Computed values

crystal	space group	system	method	remark	result
TaSi2	P3212	-	r2SCAN	-	density of states within about 0.4 eV of the Fermi level 0.284 states/eV per atom
Co2NiGe2	P-6m2, no. 187	Pd substituting for Ni (PdNi), substituted fraction x = 1/6	PBEsol+DMFT	not the ground state	largest lasting moment of a d shell in the paramagnet 0.497 μB; largest instantaneous moment of a d shell 1.492 μB
In2AlP2As	Cm	-	HSE12s	-	calculated widest gap near the Fermi level 1.836 eV; calculated gap between filled and empty levels 1.836 eV
Al5Ni	P4/mmm, no. 123	(110) surface, 5.9 Å thick layer	r²SCAN+rVV10	-	calculated band gap 0.00 eV
Fe3As	Pm-3m, no. 221	(111) surface, 8.3 Å thick layer	HSEsol	doubtful: it includes the strain energy of another functional's geometry	surface energy 1.56 J/m2
CaCuAs	P-62m	(10-10) surface, 17.5 Å film	PBEsol	-	surface energy 1.04 J/m2
Mo2Y2Ge2C	C2/m, no. 12	(100) surface, 13.7 Å thick layer	LDA	doubtful: it includes the strain energy of another functional's geometry	surface energy 2.56 J/m2
CoCuSnBi	P3m1	(11-20) surface, 8.1 Å film	HSE12	doubtful: it includes the strain energy of another functional's geometry	surface energy 1.09 J/m2